* ScSi4Sn3 in Pm-3m, biaxial ε∥ = -0.75%, (001) plane: PBE density 4.835 g/cc, average nearest-neighbor distance ⟨dNN⟩ 2.794 Å, smallest first-neighbour distance of scandium 2.794 Å, longest center-to-vertex distance in the Sc coordination polyhedron 2.824 Å, εzz (z normal to the (001) plane) 0.316 %
* ScGaAlN3 in Cmcm: PBE density 5.048 g/cc, average nearest-neighbor distance ⟨dNN⟩ 2.038 Å, lattice constant a 4.376 Å, b lattice parameter 12.61 Å, unit-cell parameter c 4.380 Å
* Al3In4P7 in R3m: PBE density 3.754 g/cc, average nearest-neighbor distance ⟨dNN⟩ 2.455 Å, lattice constant a 4.071 Å, unit-cell parameter c 69.99 Å, Al-site bond length averaged over the 4 nearest neighbours 2.436 Å
* GeSe2 in Ibam: PBE+D3(BJ) density 4.543 g/cc, average nearest-neighbor distance ⟨dNN⟩ 2.394 Å, lattice constant a 6.061 Å, b lattice parameter 9.062 Å, unit-cell parameter c 6.139 Å, Ge-site bond length averaged over the 4 nearest neighbours 2.394 Å [experiment: GeSe2 (amorphous): density = 4.16 g/cm³ (293 K)]
* Ni4Pd3 in R-3m, magnetic moments reversed on every other (11-20) plane: PBEsol density 10.63 g/cc, average nearest-neighbor distance ⟨dNN⟩ 2.482 Å
* N2NbV in Pmmn: PBEsol density 7.586 g/cc, average nearest-neighbor distance ⟨dNN⟩ 2.102 Å
* CSi in P-6m2: PBEsol density 3.719 g/cc, average nearest-neighbor distance ⟨dNN⟩ 2.081 Å, lattice constant a 2.839 Å, unit-cell parameter c 2.565 Å, smallest separation between any silicon atom and another atom 2.081 Å [experiment: CSi (phase not stated): density = 3.21 g/cm³ (300 K)]
* HfTi2TaO8 in Cmmm: PBEsol density 7.166 g/cc, average nearest-neighbor distance ⟨dNN⟩ 1.991 Å, lattice constant a 6.623 Å, b lattice parameter 6.666 Å, unit-cell parameter c 6.121 Å, Ta-site bond length averaged over the 6 nearest neighbours 1.992 Å